Computed values

Task: estimate the r2SCAN+D3(BJ) result for Sn3S2Se4 (Cm) (remark: without LO-TO splitting).
Answer: maximum zone-center phonon frequency (no LO-TO splitting) 308 cm⁻¹

Task: estimate the HSE06 result for Ba5Ga (P4/mmm).
Answer: computed band gap E_g 0.00 eV

Task: estimate the HSE06 result for ordered PtSe0.5S0.5 (Fmmm) (uniaxial strain ε = -1.5% along [100]).
Answer: computed E_g (direct) 1.429 eV, strain energy E_s 2.109 meV/atom and axial stress under uniaxial loading (tensile positive) -2.234 GPa

Q: What does LDA give for SrC2-II (C2/c)?
A: The computed band gap E_g is 1.75 eV.

Task: estimate the r²SCAN result for AgInSn (R-3m).
Answer: enthalpy of formation 0.09 eV atom⁻¹

Task: estimate the PET-OMat-S (machine-learned potential) result for YCuP (P-62m).
Answer: stiffness matrix element C11 99.84 GPa, stiffness matrix element C12 112.0 GPa, stiffness matrix element C13 72.32 GPa, stiffness matrix element C33 175.3 GPa and stiffness matrix element C44 64.36 GPa

Task: estimate the SCAN+rVV10 result for H2HgNCl (Pmma) (uniaxial strain ε = -1% along [010]).
Answer: computed E_g (direct) 2.908 eV

Task: estimate the PET-OMat-S (machine-learned potential) result for MgAu2Ga (P4/mmm).
Answer: softest optical mode frequency at q = 0 (negative if unstable) 19.47 cm⁻¹

Task: estimate the PBEsol result for FeCuB2 (Imm2) (remark: without LO-TO splitting).
Answer: maximum zone-center phonon frequency (no LO-TO splitting) 870 cm⁻¹

Q: What does r²SCAN give for PtSiP2 (P-4m2) (lattice fixed to that of NiSiP2)?
A: The average distance from each atom to its closest neighbor is 2.205 angstrom and the avg. NN distance at the Pt site (4 neighbors) is 2.249 angstrom.

Task: estimate the LDA result for InGeTe2 (R-3m) ((0001) in-plane biaxial strain of -1.5%).
Answer: D(E) averaged from about 0.2 eV below to about 0.2 eV above E_F 0.403 states/eV per atom and average Fermi velocity 7.476 10⁵ m/s

Task: estimate the r²SCAN result for Y3InS6 (R3).
Answer: static dielectric constant κ 16.6